First-principles data

HSE run on MgSnI₄Br₂, nanosheet (remark: doubtful: it includes the strain energy of another functional's geometry) finished: enthalpy of mixing from the two-dimensional end members MgSnBr₆ and MgSnI₆ of the same structure type = 3.372 meV/atom